DFT (r2SCAN) gives rock-salt germanium carbide a unit cell dimension a of 4.345 Å, a mass per unit volume of 6.851 g/cm^3 and a mean distance to the closest neighbouring atom of 2.173 Å.
DFT-PBEsol gives Sc2AlN3 [#164] (uniaxial strain ∥ [11-20]: -1%) a unit cell dimension a of 3.077 Å, a c lattice constant of 14.99 Å, a mass per unit volume of 4.320 g/cm^3, a mean distance to the closest neighbouring atom of 2.143 Å, a shortest N–X distance (X in the first shell) of 2.087 Å and a maximum distance from N to its first-shell neighbors of 2.213 Å.
DFT-PBE predicts that Zn6S5Te [#8] (uniaxial strain ∥ [100]: +2%) has a unit cell dimension a of 20.87 Å, a cell parameter along the b axis of 3.916 Å, a c lattice constant of 6.835 Å, a mass per unit volume of 4.314 g/cm^3, a mean distance to the closest neighbouring atom of 2.386 Å and a shortest Zn–X distance (X in the first shell) of 2.329 Å.
DFT-PBE gives Mn2Fe3PdNi4 [#99] (uniaxial strain ∥ [110]: +1.5%) a unit cell dimension a of 2.664 Å, a c lattice constant of 17.38 Å, a mass per unit volume of 8.333 g/cm^3, a mean distance to the closest neighbouring atom of 2.523 Å, a shortest Fe–X distance (X in the first shell) of 2.498 Å and a maximum distance from Fe to its first-shell neighbors of 2.695 Å.
DFT-PBEsol predicts that In3GaSb4 [#156] has a unit cell dimension a of 4.527 Å, a c lattice constant of 14.93 Å, a mass per unit volume of 5.648 g/cm^3, a mean distance to the closest neighbouring atom of 2.757 Å, a shortest In–X distance (X in the first shell) of 2.797 Å and a maximum distance from In to its first-shell neighbors of 2.833 Å.
rVV10 gives Ge2InGaTe5 [#156] (at 2 GPa) a unit cell dimension a of 4.220 Å, a c lattice constant of 16.50 Å, a mass per unit volume of 6.316 g/cm^3, a mean distance to the closest neighbouring atom of 2.901 Å, a shortest In–X distance (X in the first shell) of 2.915 Å and a maximum distance from In to its first-shell neighbors of 3.131 Å.
DFT-PBE predicts that Ni3BAs [Cmcm] has a unit cell dimension a of 3.058 Å, a cell parameter along the b axis of 9.403 Å and a c lattice constant of 7.825 Å.
DFT-PBEsol predicts that Pb2SnTiS6 [Amm2] has a unit cell dimension a of 8.110 Å, a cell parameter along the b axis of 7.281 Å, a c lattice constant of 9.175 Å, a mass per unit volume of 4.741 g/cm^3 and a mean distance to the closest neighbouring atom of 2.410 Å.
DFT-PBE predicts that 24R-carborundum (uniaxial strain ∥ [1-100]: +2.4%) has a unit cell dimension a of 3.148 Å, a c lattice constant of 60.61 Å, a mass per unit volume of 3.117 g/cm^3, a mean distance to the closest neighbouring atom of 1.900 Å, a shortest Si–X distance (X in the first shell) of 1.899 Å and a maximum distance from Si to its first-shell neighbors of 1.924 Å. As measured, unstrained SiC (27R, R3m) has a = 3.08, c = 68 Å. As measured, unstrained SiC (hexagonal, P63mc) has a density of 3.2 g/cm³ (300 K).
rev-vdW-DF2 gives Sn2Cd2SeTe3 [#25] (uniaxial strain ∥ [001]: -2.4%) a unit cell dimension a of 4.368 Å, a cell parameter along the b axis of 12.37 Å, a c lattice constant of 4.235 Å, a mass per unit volume of 6.707 g/cm^3, a mean distance to the closest neighbouring atom of 2.999 Å and a shortest Sn–X distance (X in the first shell) of 2.955 Å.
DFT-PBEsol predicts that BaAg2GeS4 [I-42m] (+3% biaxial strain in the (001) plane) has a unit cell dimension a of 6.935 Å, a c lattice constant of 7.764 Å, a mass per unit volume of 4.926 g/cm^3, a mean distance to the closest neighbouring atom of 2.459 Å, a shortest Ag–X distance (X in the first shell) of 2.614 Å and a maximum distance from Ag to its first-shell neighbors of 2.614 Å. In experiments on unstrained BaAg2GeS4 (tetragonal, I-42m), a = 6.82 Å and the density is 4.93 g/cm³ (calculated from X-ray cell).
PBE+D3(BJ) gives HfSeS [#164] ((0001) plane strained biaxially by +3%) a unit cell dimension a of 3.773 Å, a c lattice constant of 23.41 Å, a mass per unit volume of 6.663 g/cm^3, a mean distance to the closest neighbouring atom of 2.629 Å, a shortest Se–X distance (X in the first shell) of 2.680 Å and a maximum distance from Se to its first-shell neighbors of 2.681 Å.
PBE+U predicts that RbKMnF4 [#123] has a unit cell dimension a of 4.275 Å and a c lattice constant of 13.78 Å.
DFT-PBEsol predicts that InAl3N4 [#156] (at 10 GPa) has a unit cell dimension a of 3.152 Å, a c lattice constant of 10.30 Å, a mass per unit volume of 4.719 g/cm^3, a mean distance to the closest neighbouring atom of 1.885 Å, a shortest N–X distance (X in the first shell) of 1.844 Å and a maximum distance from N to its first-shell neighbors of 2.040 Å.
DFT-PBEsol predicts that Sn4S5Se3 [#8] (uniaxial strain ∥ [100]: -0.8%) has a unit cell dimension a of 12.66 Å, a cell parameter along the b axis of 7.572 Å, a c lattice constant of 7.373 Å, a mass per unit volume of 4.972 g/cm^3, a mean distance to the closest neighbouring atom of 2.605 Å and a shortest Sn–X distance (X in the first shell) of 2.572 Å.
DFT-PBE predicts that ZnCdSn2O6 [#146] (uniaxial strain ∥ [0001]: +2.4%) has a unit cell dimension a of 5.448 Å, a c lattice constant of 15.04 Å, a mass per unit volume of 6.590 g/cm^3, a mean distance to the closest neighbouring atom of 2.084 Å, a shortest Zn–X distance (X in the first shell) of 2.067 Å and a maximum distance from Zn to its first-shell neighbors of 2.067 Å.